First-principles data

1. (11-20)-oriented Hf3NbN4 surface (#166), 7.9 Å slab: r²SCAN computed band gap 0.00 eV
2. (0 1 0)-oriented Ca3PdNi surface (#11), 4.2 Å slab: optB88-vdW computed band gap 0.00 eV